Calculated properties

One triplet O2 molecule in amorphous Si44N62H26 (a model of SiN:H at 20 at.% H concentration) (lowest-energy interstitial site of one cell, centre 2.13 Å from the nearest pristine host atom, shortest contact with the host O···H 2.15 Å) was studied in rev-vdW-DF2 on r2SCAN+rVV10 geometries (remark: not checked against measurements; the glass is a bond-switching model; the search can miss sites where the gas takes an electron or reacts), where its gas insertion energy E_ins (w.r.t. the free gas, negative for binding) equals 0.26 eV.
Within r2SCAN+rVV10 on r2SCAN geometries, copper interstitial in amorphous SiBCN with 8% hydrogen (+2 charge state, Fermi level at the middle of the gap, averaged over supercells using the most stable site in each) (remark: not checked against measurements; the glass is a bond-switching model; the guest binds to a flaw of the glass in some cells; an electronic state is unsure; the glass settled further in some cells) is found to have an incorporation energy with respect to bulk Cu of 1.64 eV and a solution energy (atomic Cu reference) of -2.50 eV.
O(i) in HfN [Fm-3m, no. 225] (lowest-energy site, O coordinated by 4 Hf and 4 N, O from H2O with H2 as by-product) was studied in r2SCAN (remark: not checked against measurements), where its dissolution energy neglecting zero-point vibrations equals 1.67 eV and its zero-point-corrected energy of solution ΔE_sol equals 1.50 eV.
Within r2SCAN+rVV10 on r2SCAN geometries, an interstitial Li atom in hydrogenated amorphous silicon containing 10 at.% hydrogen (+1 charge state, Fermi level at the middle of the gap, averaged over supercells using the most stable site in each) (remark: not checked against measurements; a learned potential made the glass; the glass settled further in some cells) is found to have an incorporation energy with respect to bulk Li of -0.94 eV and a solution energy (atomic Li reference) of -2.56 eV.
Si(Al) in Al2Cu [I4/mcm, no. 140] was studied in PBEsol on r2SCAN geometries (remark: not checked against measurements), where its Si impurity formation energy, referenced to bulk Si and bulk Al equals 0.26 eV.
Within r2SCAN+rVV10, one H2 molecule in amorphous AlN (at one cell's lowest site, centred 2.04 Å from the nearest atom of the undisturbed glass, closest contact H to N 2.19 Å) (remark: not checked against measurements; a learned potential made the glass; bonds of the glass change; for the intact gas, which may also react with the glass) is found to have a gas insertion energy E_ins (w.r.t. the free gas, negative for binding) of 0.30 eV and a zero-point vibrational energy (ZPVE) correction to the solution energy of 0.15 eV.
Within PBE0-D3(BJ) on r2SCAN+rVV10 geometries, one H2 molecule in a-SiOC (9 at.% C, H-free, Si42C10O64 supercell) (lowest-energy interstitial site of one cell, centre 2.92 Å from the nearest pristine host atom, shortest contact with the host H···O 2.63 Å) (remark: not checked against measurements; the glass is a bond-switching model) is found to have a gas insertion energy E_ins (w.r.t. the free gas, negative for binding) of -0.15 eV.
Within optB86b-vdW on r2SCAN geometries, Ru(N) in NbN [P-6m2, no. 187] (Δμi ≤ 0 and vacancy E_f ≥ 0 as the only bounds on the rich limits, no limits from other compounds) (remark: not checked against measurements; may not be converged with the cell's size) is found to have a heat of solution of bulk ruthenium at the Nb-rich limit of 7.26 eV and a heat of solution of bulk ruthenium at the N-rich limit of 9.93 eV.
The bound O–vacancy pair, with the vacancy on the C site, in AlTi2C [P63/mmc, no. 194] (C vacancy creation plus O insertion beside 6 Ti, chemical potentials set by O2 gas and pure carbon) was studied in r2SCAN+rVV10 on rescaled r2SCAN geometries (remark: not checked against measurements), where its dissolution energy neglecting zero-point vibrations equals -3.78 eV and its solution energy E_sol with r²SCAN ZPE equals -3.75 eV.
One Kr atom in amorphous organosilicate dielectric (SiCOH) averaging 0.67 methyl groups per silicon atom (simulated as Si27C18O45H54) (lowest-energy interstitial site of one cell, centre 3.06 Å from the nearest pristine host atom, shortest contact with the host Kr···H 3.27 Å) was studied in rev-vdW-DF2 on r2SCAN+rVV10 geometries (remark: not checked against measurements; the glass is a bond-switching model), where its gas insertion energy E_ins (w.r.t. the free gas, negative for binding) equals -0.24 eV.
Within r2SCAN on r2SCAN+rVV10 geometries, one H2 molecule in amorphous SiO2 of low density (at one cell's lowest site, centred 3.05 Å from the nearest atom of the undisturbed glass, closest contact H to O 2.75 Å) (remark: not checked against measurements; the glass is a bond-switching model) is found to have a gas insertion energy E_ins (w.r.t. the free gas, negative for binding) of -0.05 eV.
Cu(Mo) in Mo2C [Pbcn, no. 60] was studied in RPBE on r2SCAN geometries (remark: not checked against measurements), where its Cu impurity formation energy, referenced to bulk Cu and bulk Mo equals 1.68 eV.
an added Zn atom in a-SiO2 (charge state 0, averaged over the lowest-energy site in each cell) was studied in DD-PBE0 on r2SCAN geometries (remark: not checked against measurements; a learned potential made the glass), where its solution energy (atomic Zn reference) equals 0.10 eV.
F(i) in Ni [Fm-3m, no. 225] (FM, lowest-energy site, F coordinated by 4 Ni, relative to F2 gas) was studied in PBEsol on rescaled RPBE geometries (remark: not checked against measurements), where its dissolution energy neglecting zero-point vibrations equals 1.86 eV and its E_sol incl. RPBE ZPE equals 1.91 eV.
an added Ru atom in a-SiCN:H (H content 21 at.%) (-1 charge state, Fermi level at the middle of the gap, averaged over supercells using the most stable site in each) was studied in r2SCAN (remark: not checked against measurements; the glass is a bond-switching model; the guest binds to a flaw of the glass in some cells; the glass settled further in some cells), where its incorporation energy with respect to bulk Ru equals 0.19 eV and its solution energy (atomic Ru reference) equals -6.09 eV.
Within PBE0-D3(BJ) on r2SCAN+rVV10 geometries, one NO molecule in Si36F8O68 model of FSG (SiOF) containing 7 atom % F (lowest-energy interstitial site of one cell, centre 2.95 Å from the nearest pristine host atom, shortest contact with the host N···O 2.88 Å) (remark: not checked against measurements; the glass is a bond-switching model; the search can miss sites where the gas takes an electron or reacts) is found to have a gas insertion energy E_ins (w.r.t. the free gas, negative for binding) of -0.23 eV.
Within optB86b-vdW on r2SCAN geometries, Na on Ti's site in TiAlN2 [I41/amd] (an ordered alloy) (remark: not checked against measurements) is found to have a Na impurity formation energy, referenced to bulk Na and bulk Ti of 2.87 eV.
The bound H–vacancy pair, with the vacancy on the W site, in W2C [P-31m, no. 162] (3 W and 1 C around the H atom, energy to form the vacancy counted, H2 gas as the H source, removed W placed in a pure W reservoir) was studied in r2SCAN (remark: not checked against measurements), where its dissolution energy neglecting zero-point vibrations equals 1.27 eV and its zero-point-corrected energy of solution ΔE_sol equals 1.33 eV.
Within r2SCAN, Ti on Mo's site in MoN [Pnma] (rich limits set by the pure elements or spontaneous vacancies, ignoring other compounds) (remark: not checked against measurements; the perfect host can distort, which makes this less sure) is found to have a heat of solution of bulk titanium at the Mo-rich limit of -2.46 eV and a heat of solution of bulk titanium at the N-rich limit of -3.49 eV.
Within RPBE on r2SCAN geometries, Cu(i) in V2N [P-31m, no. 162] (remark: not checked against measurements) is found to have an E_sol(Cu) vs. bulk Cu of 4.71 eV.
Within RPBE on r2SCAN geometries, Mn on Si's site in NiSi [Pnma] (rich limits set by the pure elements or spontaneous vacancies, ignoring other compounds) (remark: not checked against measurements) is found to have a heat of solution of bulk manganese at the Ni-rich limit of 0.14 eV and a heat of solution of bulk manganese at the Si-rich limit of 1.06 eV.
an added Na atom in a-ZnSnO3 (+1 charge state, Fermi level at the middle of the gap, averaged over supercells using the most stable site in each) was studied in r2SCAN+rVV10 on r2SCAN geometries (remark: not checked against measurements; a learned potential made the glass), where its incorporation energy with respect to bulk Na equals -2.99 eV and its solution energy (atomic Na reference) equals -4.12 eV.
Within RPBE on r2SCAN geometries, Si on N's site in Ta2N [P-31m] (the lowest of the inequivalent sites) (remark: not checked against measurements) is found to have a solution energy of Si relative to bulk Si and N2 of 4.39 eV.
an added Ru atom in a-Al2SiO5 (+1 charge state, Fermi level at the middle of the gap, averaged over supercells using the most stable site in each) was studied in PBEsol on r2SCAN geometries (remark: not checked against measurements; a learned potential made the glass), where its incorporation energy with respect to bulk Ru equals 4.70 eV and its solution energy (atomic Ru reference) equals -3.06 eV.
Within RPBE on r2SCAN geometries, Ge on Al's site in Al3Sc [Pm-3m] (rich limits set by the pure elements or spontaneous vacancies, ignoring other compounds) (remark: not checked against measurements) is found to have a heat of solution of bulk germanium at the Al-rich limit of 0.29 eV and a heat of solution of bulk germanium at the Sc-rich limit of -0.29 eV.
One N2 molecule in organosilicate glass (SiCOH) with one methyl group to each Si (modelled as Si22C22O33H66) (at one cell's lowest site, centred 2.16 Å from the nearest atom of the undisturbed glass, closest contact N to H 2.58 Å) was studied in PBE0-D3(BJ) on r2SCAN+rVV10 geometries (remark: not checked against measurements; the glass is a bond-switching model), where its gas insertion energy E_ins (w.r.t. the free gas, negative for binding) equals -0.15 eV.
Within RPBE on rescaled r2SCAN geometries, the bound O–vacancy pair, with the vacancy on the C site, in TaC [Fm-3m, no. 225] (O coordination: 6 Ta, incl. E_f(V_C) vs. elemental C, O source: H2O, H2 released) (remark: not checked against measurements) is found to have a dissolution energy neglecting zero-point vibrations of 0.55 eV and a solution energy E_sol with r²SCAN ZPE of 0.31 eV.
Within optB86b-vdW on r2SCAN geometries, Mo(Ti) in TiSi2 [Fddd, no. 70] (Δμi ≤ 0 and vacancy E_f ≥ 0 as the only bounds on the rich limits, no limits from other compounds) (remark: not checked against measurements) is found to have a heat of solution of bulk molybdenum at the Ti-rich limit of 0.19 eV and a heat of solution of bulk molybdenum at the Si-rich limit of -1.46 eV.
One Kr atom in organosilicate glass (SiCOH) with CH2 as a quarter of its bridges (modelled as Si32C16O48H32) (at one cell's lowest site, centred 3.37 Å from the nearest atom of the undisturbed glass, closest contact Kr to H 3.39 Å) was studied in r2SCAN on r2SCAN+rVV10 geometries (remark: not checked against measurements; the glass is a bond-switching model), where its gas insertion energy E_ins (w.r.t. the free gas, negative for binding) equals -0.10 eV.
Within r2SCAN+rVV10, one triplet O2 molecule in hydrogenated amorphous SiCN with 21 atomic percent hydrogen (simulated as Si46N32C26H28) (lowest-energy interstitial site of one cell, centre 2.49 Å from the nearest pristine host atom, shortest contact with the host O···H 2.44 Å) (remark: not checked against measurements; the glass is a bond-switching model; the search can miss sites where the gas takes an electron or reacts; for the intact gas, which may also react with the glass) is found to have a gas insertion energy E_ins (w.r.t. the free gas, negative for binding) of -0.29 eV and a zero-point vibrational energy (ZPVE) correction to the solution energy of 0.02 eV.
One HF molecule in amorphous SiOCN with 11% H (modelled as Si40O40N18C10H14) (at one cell's lowest site, centred 1.73 Å from the nearest atom of the undisturbed glass, closest contact H to N 1.68 Å) was studied in r2SCAN+rVV10 (remark: not checked against measurements; the glass is a bond-switching model; for the intact gas, which may also react with the glass), where its gas insertion energy E_ins (w.r.t. the free gas, negative for binding) equals -0.65 eV and its zero-point vibrational energy (ZPVE) correction to the solution energy equals 0.08 eV.
One HF molecule in hydrogenated amorphous carbon (a-C:H) with 36% H (modelled as C96H54) (at one cell's lowest site, centred 2.6 Å from the nearest atom of the undisturbed glass, closest contact H to C 1.90 Å) was studied in rev-vdW-DF2 on r2SCAN+rVV10 geometries (remark: not checked against measurements; the glass is a bond-switching model), where its gas insertion energy E_ins (w.r.t. the free gas, negative for binding) equals -0.57 eV.